| Crystal | Space group | Theory | Remark | Energy relative to the R3m structure [meV/atom] |
|---|---|---|---|---|
| indium(II) selenide | I4/mmm | HSE06+D3(BJ) | doubtful: it includes the strain energy of another functional's geometry | 14.19 |
| gallium monosulfide | R-3m | revPBE0 | doubtful: it includes the strain energy of another functional's geometry | 4.26 |
| V2GaC | R-3m | HSE | doubtful: it includes the strain energy of another functional's geometry | 70.43 |
| B8 magnesium telluride | - | TM | - | -33.42 |
| Sr2PtZn | P4/mmm | HSE | doubtful: it includes the strain energy of another functional's geometry | 173.3 |
| AlTe | R-3m | rev-vdW-DF2 | - | 2.13 |
| AlSe | C2/m | r²SCAN+D3(BJ) | - | 59.91 |
| ordered Mg0.5Zn0.5S | I-42d | LDA | - | -10.28 |